First-principles data

KCs2P (potassium cesium phosphide) (Fm-3m) was studied in r2SCAN meta-GGA, where its E_f equals -0.19 eV/atom. Within PET-OMat-S (machine-learned potential), ordered Sn0.5Ge0.125Si0.375 (Pmm2) is found to have an E_f of 0.13 eV/atom. Within r2SCAN meta-GGA, the Mn-Fe-Pt compound MnFe2Pt3 (P4/mmm) (remark: not the ground state) is found to have an E_f of -0.35 eV/atom. SrAg2SiS3Se (P1) was studied in HSE06 hybrid DFT, where its E_f equals -0.96 eV/atom. CuNi2InSb (copper nickel indium antimonide) (P3m1) was studied in r2SCAN meta-GGA, where its E_f equals -0.11 eV/atom. Within SevenNet-0 (machine-learned potential), HfZrN2O (I4mm) is found to have an E_f of -2.13 eV/atom. MgTaCu2 (Pmmm) was studied in DFT (PBEsol), where its E_f equals 0.04 eV/atom. Within PBEsol+D3(BJ), Na5Li3O4 (P-43m) is found to have an E_f of -1.52 eV/atom. Within vdW-DF2, LiLuRuH6 (F-43m) is found to have an E_f of -0.59 eV/atom. Sr2MnWO6 (I4/m) was studied in r2SCAN meta-GGA (remark: not the ground state), where its E_f equals -2.79 eV/atom. Within DFT-LDA, ordered In0.25Al0.5Ga0.25As0.25Sb0.75 (Pm) (remark: doubtful: it includes the strain energy of another functional's geometry) is found to have an E_f of -0.15 eV/atom. Within DFT (PBEsol), the Mg-Sn-Bi compound MgSn2Bi2 (Cmc21) is found to have an E_f of -0.05 eV/atom. Sr3Sc2O7 (strontium scandium oxide) (I4/mmm) was studied in r2SCAN+rVV10, where its E_f equals -3.07 eV/atom. Within HSE06 hybrid DFT, ordered Zr0.25Ti0.75Cu (P4mm) (remark: doubtful: it includes the strain energy of another functional's geometry) is found to have an E_f of -0.10 eV/atom. Within r2SCAN meta-GGA, Na2TlNbO4 (sodium thallium niobium oxide) (I-42m) is found to have an E_f of -2.15 eV/atom. ordered CuGa0.5Al0.5SeS (P1) was studied in DFT (PBEsol), where its E_f equals -0.63 eV/atom. Within HSE06 hybrid DFT, ordered Rb0.5Na0.5AgTe (P-3m1) is found to have an E_f of -0.72 eV/atom. ordered BeCd0.5Zn0.5Te2 (I-4) was studied in DFT-LDA (remark: doubtful: it includes the strain energy of another functional's geometry), where its E_f equals -0.33 eV/atom. strontium nitride fluoride (Sr2NF) (R-3m) was studied in DFT (PBEsol), where its E_f equals -1.94 eV/atom. In3AlNSb3 (Cm) was studied in r2SCAN meta-GGA, where its E_f equals -0.11 eV/atom. Within RPA@PBEsol, CaPtFeSi2 (calcium platinum iron silicide) (I-4m2) (remark: doubtful: it includes the strain energy of another functional's geometry) is found to have an E_f of -0.66 eV/atom. Within SevenNet-0 (machine-learned potential), As2ZrO5 (Cmc21) is found to have an E_f of -1.95 eV/atom. Be4TeO3 (P-43m) was studied in WC (remark: doubtful: it includes the strain energy of another functional's geometry), where its E_f equals -1.47 eV/atom. Na2Ni3Se4 (sodium nickel selenide) (Fmmm) was studied in MACE-MPA-0 (machine-learned potential), where its E_f equals -0.54 eV/atom.